Calculations on a free-standing (001) slab of monoclinic (P21/c) ZrO2 with 6 cation layers (2×1 cell, bare, doped with 1 Sr for Zr and 1 O vacancy per 54 Å² cell, dopants in the outermost cation layer) with r2SCAN+rVV10 (remark: this method missed its lab check; the doped film is only metastable with the dopants in the middle) yield an E_seg, energy with the dopant at the segregated site minus that with it at the film center of -2.098 eV per Sr.